{"compound": "SnNbSe2", "space_group": "P63/mmc", "method": "DFT-r2SCAN", "4p orbital population per Se atom (occupied states)": 4.3, "centroid of the occupied Se 4p PDOS (EF = 0) [eV]": -3.54}
{"compound": "orthorhombic La₃Pt₄Ga₄", "space_group": "Immm", "method": "DFT-r2SCAN", "4s orbital population per Ga atom (occupied states)": 1.1, "centroid of the occupied Ga 4s PDOS (EF = 0) [eV]": -6.61, "4p orbital population per Ga atom (occupied states)": 2.1, "centroid of the occupied Ga 4p PDOS (EF = 0) [eV]": -3.13}